1. InAl3As4 (indium aluminum arsenide) (P-43m, No. 215), Mg dopant on an Al site, an ordered alloy: DD-RSH-CAM d_NN(Mg–As) at q = 0 2.55 Å, off-center distance of the Mg dopant, charge state 0 0.04 Å